| Compound | Space group | Case | Functional | Remark | ¹¹⁵In nuclear quadrupole coupling constant [MHz] | Voronoi atomic spin population ρ [electrons] |
|---|---|---|---|---|---|---|
| bixbyite In2O3 | Ia-3 | Ga on In's site next to N on O's site, charge +2, spin 1/2, on the In site with 6 O at a mean 2.19 Å, about C1 symmetry, nucleus: In with 6 O at 2.10 to 2.26 Å, 3.15 Å from the atom with the most spin | r2SCAN on HSE06 geometries | - | 184 | 0.006 |
| monoclinic hafnium oxide | - | Sn–In complex (Sn(Hf)–In(Hf)), charge 0, spin 1/2, about C1 symmetry, nucleus: In with 7 O at 2.10 to 2.38 Å, part of the defect, 2.22 Å from the atom with the most spin | r2SCAN on HSE06 geometries | a lower, rearranged state exists | 103 | -0.005 |
| rutile SnO2 | P42/mnm | F on O's site next to In on Sn's site, charge +1, spin 1/2, about Cs symmetry, nucleus: In with 5 O at 2.06 to 2.29 Å and 1 F at 2.32 Å, part of the defect, 2.29 Å from the atom with the most spin | DD-PBE0 on HSE06 geometries | - | 264 | -0.005 |